DFT results

According to DFT-r2SCAN, SrTiO3 [P6_3/mmc] has a Ti–O nearest-neighbor distance of 1.90 Å and a Sr–O nearest-neighbor distance of 2.64 Å.